First-principles data

crystal & symmetry & case & theory & remark & result \\
\hline
post-perovskite F$_3$MgNa & - & n-type conduction & HSE06 with spin–orbit coupling & - & maximum S²σ/τ at 300 K 3.1 ×10¹⁰ W/(m K² s); maximum S²σ/τ at 600 K 8.6 ×10¹⁰ W/(m K² s); maximum S²σ/τ at 900 K 16 ×10¹⁰ W/(m K² s) \\
AsRhSb & No. 14 & p-type conduction & r²SCAN with spin–orbit coupling & The undoped crystal's own electrons and holes change the coefficient by 10 μV/K or more up to 10¹⁹ per cm³ at 600 K and up to 10²⁰ at 900 K, and the second set's often at heavier doping and lower temperature too. Those values hang on the gap, and on giving electrons and holes the same relaxation time. r2SCAN usually makes a gap too narrow. HSE06 gives these bands a gap of 0.59 eV & maximum S²σ/τ at 300 K 27 ×10¹⁰ W/(m K² s); maximum S²σ/τ at 600 K 65 ×10¹⁰ W/(m K² s); maximum S²σ/τ at 900 K 92 ×10¹⁰ W/(m K² s) \\
NbO$_6$Sr$_2$Y & No. 14 & p-type conduction & HSE06 with spin–orbit coupling & The holes are so heavy that they may hop rather than move in bands, which the calculation assumes & maximum S²σ/τ at 300 K 18 ×10¹⁰ W/(m K² s); maximum S²σ/τ at 600 K 21 ×10¹⁰ W/(m K² s); maximum S²σ/τ at 900 K 26 ×10¹⁰ W/(m K² s) \\
Ba$_2$SSe$_3$Si & No. 11 & n-type conduction & HSE06 with spin–orbit coupling & - & largest ratio of power factor to scattering time at 600 K with a thermopower of at least 100 μV/K in magnitude 19 ×10¹⁰ W/(m K² s) \\
SbTeI & C2/m & electrons & r²SCAN with spin–orbit coupling & The undoped crystal's own electrons and holes change the coefficient by 10 μV/K or more up to 10¹⁸ per cm³ at 900 K, and the second set's often at heavier doping and lower temperature too. Those values hang on the gap, and on giving electrons and holes the same relaxation time. r2SCAN usually makes a gap too narrow. HSE06 gives these bands a gap of 1.04 eV & maximum S²σ/τ at 300 K 4.3 ×10¹⁰ W/(m K² s); maximum S²σ/τ at 600 K 11 ×10¹⁰ W/(m K² s); maximum S²σ/τ at 900 K 19 ×10¹⁰ W/(m K² s) \\
Tl2HgSnSe4 & I-42m & electrons & HSE06 with spin–orbit coupling & - & maximum S²σ/τ at 300 K 10 ×10¹⁰ W/(m K² s); maximum S²σ/τ at 600 K 31 ×10¹⁰ W/(m K² s); maximum S²σ/τ at 900 K 50 ×10¹⁰ W/(m K² s) \\
InGeSe & R-3m & electrons & r²SCAN with spin–orbit coupling & The undoped crystal's own electrons and holes change the coefficient by 10 μV/K or more up to 10¹⁸ per cm³ at 900 K, and the second set's often at heavier doping and lower temperature too. Those values hang on the gap, and on giving electrons and holes the same relaxation time. r2SCAN usually makes a gap too narrow. HSE06 gives these bands a gap of 0.72 eV & maximum S²σ/τ at 300 K 0.93 ×10¹⁰ W/(m K² s); maximum S²σ/τ at 600 K 4.2 ×10¹⁰ W/(m K² s); maximum S²σ/τ at 900 K 14 ×10¹⁰ W/(m K² s) \\
CaF$_6$Zn$_2$ & No. 12 & n-type conduction & HSE06 with spin–orbit coupling & - & maximum S²σ/τ at 300 K 3.1 ×10¹⁰ W/(m K² s); maximum S²σ/τ at 600 K 8.7 ×10¹⁰ W/(m K² s); maximum S²σ/τ at 900 K 16 ×10¹⁰ W/(m K² s) \\
NiSnTh & No. 216 & p-type conduction & r²SCAN with spin–orbit coupling & The undoped crystal's own electrons and holes change the coefficient by 10 μV/K or more up to 10¹⁹ per cm³ at 300 K, up to 10²⁰ at 600 K and up to 10²⁰ at 900 K, and the second set's often at heavier doping and lower temperature too. Those values, of which some even have their sign reversed, hang on the gap, and on giving electrons and holes the same relaxation time. HSE06 gives these bands a gap of 0.20 eV & maximum S²σ/τ at 300 K 17 ×10¹⁰ W/(m K² s); maximum S²σ/τ at 600 K 41 ×10¹⁰ W/(m K² s); maximum S²σ/τ at 900 K 56 ×10¹⁰ W/(m K² s) \\
BeSe & No. 136 & p-type conduction & HSE06 with spin–orbit coupling & - & maximum S²σ/τ at 300 K 6.0 ×10¹⁰ W/(m K² s); maximum S²σ/τ at 600 K 20 ×10¹⁰ W/(m K² s); maximum S²σ/τ at 900 K 42 ×10¹⁰ W/(m K² s) \\
In2TeS5 & P1 & holes & r²SCAN with spin–orbit coupling & - & maximum S²σ/τ at 300 K 17 ×10¹⁰ W/(m K² s); maximum S²σ/τ at 600 K 23 ×10¹⁰ W/(m K² s); maximum S²σ/τ at 900 K 25 ×10¹⁰ W/(m K² s) \\
BaIn$_2$O$_4$ & No. 62 & n-type conduction & r²SCAN with spin–orbit coupling & - & maximum S²σ/τ at 300 K 2.1 ×10¹⁰ W/(m K² s); maximum S²σ/τ at 600 K 6.2 ×10¹⁰ W/(m K² s); maximum S²σ/τ at 900 K 12 ×10¹⁰ W/(m K² s) \\
Ba$_3$CaGe$_2$O$_6$ & No. 164 & p-type conduction & HSE06 with spin–orbit coupling & - & maximum S²σ/τ at 300 K 4.1 ×10¹⁰ W/(m K² s); maximum S²σ/τ at 600 K 10 ×10¹⁰ W/(m K² s); maximum S²σ/τ at 900 K 16 ×10¹⁰ W/(m K² s) \\
Ge$_4$SSe$_3$ & No. 31 & p-type conduction & r²SCAN with spin–orbit coupling & The undoped crystal's own electrons and holes change the coefficient by 10 μV/K or more up to 10¹⁸ per cm³ at 900 K, and the second set's often at heavier doping and lower temperature too. Those values hang on the gap, and on giving electrons and holes the same relaxation time. r2SCAN usually makes a gap too narrow. HSE06 gives these bands a gap of 1.11 eV & maximum S²σ/τ at 300 K 19 ×10¹⁰ W/(m K² s); maximum S²σ/τ at 600 K 56 ×10¹⁰ W/(m K² s); maximum S²σ/τ at 900 K 96 ×10¹⁰ W/(m K² s) \\
La$_2$O$_7$SbY & No. 74 & p-type conduction & r²SCAN with spin–orbit coupling & - & maximum S²σ/τ at 300 K 6.4 ×10¹⁰ W/(m K² s); maximum S²σ/τ at 600 K 13 ×10¹⁰ W/(m K² s); maximum S²σ/τ at 900 K 16 ×10¹⁰ W/(m K² s) \\
BiFS$_2$Sr & No. 129 & p-type conduction & r²SCAN with spin–orbit coupling & The undoped crystal's own electrons and holes change the coefficient by 10 μV/K or more up to 10¹⁸ per cm³ at 600 K and up to 10¹⁹ at 900 K, and the second set's often at heavier doping and lower temperature too. Those values, of which some even have their sign reversed, hang on the gap, and on giving electrons and holes the same relaxation time. r2SCAN usually makes a gap too narrow. HSE06 gives these bands a gap of 0.70 eV & maximum S²σ/τ at 300 K 13 ×10¹⁰ W/(m K² s); maximum S²σ/τ at 600 K 21 ×10¹⁰ W/(m K² s); maximum S²σ/τ at 900 K 31 ×10¹⁰ W/(m K² s) \\